Calculated properties

Bi2O2Se (I4/mmm), (101) surface, 7.4 Å film by r²SCAN (remark: doubtful: it includes the strain energy of another functional's geometry) => surface energy γ 0.4 J/m2
SnSe2 (Fd-3m), (001) surface, 11.1 Å film by r²SCAN (remark: doubtful: it includes the strain energy of another functional's geometry) => surface energy γ 0.3 J/m2
CoNiSi2 (Pmn2_1, no. 31), (010) slab, slab thickness = 5.2 Å by GGA-PBEsol => surface energy γ 2.8 J/m2
NaCoOTe (R3m, no. 160), (11-20) slab, slab thickness = 6.5 Å by GGA-PBEsol (remark: doubtful: the cells may differ in a second way, such as a distortion that only some of them made, so their differences needn't come from the stated change) => surface energy γ 0.1 J/m2
PdNi3 (P2_1/m, no. 11), (010) slab, slab thickness = 7.2 Å by GGA-PBEsol => surface energy γ 2.3 J/m2
NbMoAs4 (C2/m, no. 12), (100) slab, slab thickness = 4.2 Å by GGA-PBE => surface energy γ 0.5 J/m2
FeCoPtNi (P4mm), (110) surface, 3.7 Å film by GGA-PBE (remark: doubtful: it includes the strain energy of another functional's geometry) => surface energy γ 2.3 J/m2
rock-salt ZrN (Fm-3m, no. 225), (110) slab, slab thickness = 9.7 Å by GGA-PBE (remark: doubtful: it includes the strain energy of another functional's geometry) => surface energy γ 2.6 J/m2
body-centered cubic Tl, (111) slab, slab thickness = 12.6 Å by RPBE (remark: doubtful: it includes the strain energy of another functional's geometry) => surface energy γ 0.1 J/m2 [experiment: Tl (phase not stated): mean surface energy 0.56 J/m² (553 K)]
zinc-blende AlP (F-43m, no. 216), (110) slab, slab thickness = 5.8 Å by PBE+D3 (remark: doubtful: it includes the strain energy of another functional's geometry) => surface energy γ 1.2 J/m2
ordered Mg0.5Zn0.5O (P3m1, no. 156), (11-20) slab, slab thickness = 4.9 Å by GGA-PBE => surface energy γ 1.1 J/m2
WPt (Pmma, no. 51), (001) slab, slab thickness = 10.0 Å by SevenNet-l3i5 (machine-learned potential) => surface energy γ 1.4 J/m2
LaIrP (I4_1md, no. 109), (110) slab, slab thickness = 7.3 Å by GGA-PBEsol => surface energy γ 1.2 J/m2
RbAgHfTe3 (P2_1/m, no. 11), (010) slab, slab thickness = 8.3 Å by PET-MAD-S 1.6 (machine-learned potential) => surface energy γ 0.3 J/m2
L10 AuAg (P4/mmm), (110) surface, 12.3 Å film by EAM (force field) => surface energy γ 1.0 J/m2
MgAl (R-3m, no. 166), (10-10) slab, slab thickness = 4.4 Å by DFT-LDA (remark: doubtful: it includes the strain energy of another functional's geometry) => surface energy γ 1.0 J/m2
ordered InP0.5Sb0.5 (P3m1, no. 156), (11-20) slab, slab thickness = 6.6 Å by GGA-PBEsol => surface energy γ 0.4 J/m2
Ni3Bi4 (C2/m, no. 12), (001) slab, slab thickness = 10.9 Å by GGA-PBEsol => surface energy γ 0.5 J/m2
orthorhombic KO4Cl, (001) slab, slab thickness = 7.4 Å by GGA-PBE => surface energy γ 0.1 J/m2
NiAl (P2_13, no. 198), (001) slab, slab thickness = 4.6 Å by GGA-PBE => surface energy γ 1.8 J/m2
TiAuCu2 (P4/mmm, no. 123), (110) slab, slab thickness = 8.9 Å by BLYP (remark: doubtful: it includes the strain energy of another functional's geometry) => surface energy γ 1.0 J/m2
rock-salt ZrC, (001) slab, slab thickness = 4.7 Å by rVV10 (remark: doubtful: it includes the strain energy of another functional's geometry) => surface energy γ 1.9 J/m2 [experiment: ZrC (Fm-3m): mean surface energy 0.9 J/m²]
MoRuSi (F-43m, no. 216), (110) slab, slab thickness = 10.2 Å by r²SCAN => surface energy γ 2.6 J/m2
NiAs-type SnCu (P63/mmc), (10-10) surface, 3.6 Å film by r²SCAN => surface energy γ 0.7 J/m2